First-principles data

Crystal  Symmetry  Case  Method  Remark  Result
wurtzite BeO  -  Ag on Be's site  DFT (r2SCAN)  -  nearest-neighbour distance dNN of Ag (neighbour: O), charge +2 1.96 Å; Ag displacement from the ideal lattice site, charge state +2 0.25 Å; nearest-neighbour distance dNN of Ag (neighbour: O), charge +1 1.97 Å; Ag displacement from the ideal lattice site, charge state +1 0.21 Å; nearest-neighbour distance dNN of Ag (neighbour: O), charge -1 2.07 Å; Ag displacement from the ideal lattice site, charge state -1 0.06 Å
Dy2O3  Ia-3  interstitial Ag  DFT (r2SCAN)  the guest may have taken a host atom's site  nearest-neighbour distance dNN of Ag (neighbour: O), charge -1 2.25 Å